Simulation summary

NaLi2H3 [P-3m1], (10-10) surface, 5.3 Å film by GGA-PBEsol => VBM depth below vacuum 4.58 eV
ordered Zr0.8Ti0.2C(100) [C2/m, monoclinic], 9.5-Å-thick slab by GGA-PBE => average nearest-neighbor distance ⟨dNN⟩ 2.171 angstrom, separation of the film's two opposite outermost atomic planes 8.229 angstrom, shortest interatomic distance d_min 1.988 angstrom
Nb6AlSn [Pm-3] by SCAN (remark: doubtful: the cell and its end members may not have kept one structure) => energy relative to the composition-weighted average of Nb3Al and Nb3Sn in their Pm-3n forms 3.744 meV/atom
ordered Cd0.5Zn0.5Te(11-20) [R3m, rhombohedral], 4.5-Å-thick slab by HSE06@PBE => calculated Eg 2.81 eV